Q: What does RPBE ΔSCF on r2SCAN+rVV10 geometries give for a surface Ta atom (bonded to 3 N, and to O of the adsorbate; 0.1 Å above the adsorbate-free surface's top heavy atom) beside adsorbed atomic O on clean c-TaN(100) with a distorted structure (θ = 0.65 nm⁻²) (remark: its lab check passed, but had no case like this; the thin slab distorts; the surface is metastable, as it has a lower form; a lower magnetic state wasn't used; the slab is probably too thin, so it may be 0.4 eV off; a bond of the surface opens)?
A: The ΔEB(Ta 4f7/2) relative to the substrate line is 0.13 eV.

Q: What does PBEsol ΔSCF on r2SCAN+rVV10 geometries give for a Ta atom (bonded to 5 Cl, and to 3 W of the surface) of intact adsorbed TaCl5 on adsorbate-free W (110) facet (θ = 0.88 nm⁻²) (remark: not checked against measurements; partly dissociated, with a bond stretched by over 18%; at best metastable, as a reacted form is lower; less sure for a transition metal in a compound)?
A: The Ta 4f7/2 BE shift from Ta with 5 bonded Cl neighbors in TaCl5 vapor (WF of the adsorbate-free surface added) is -4.71 eV.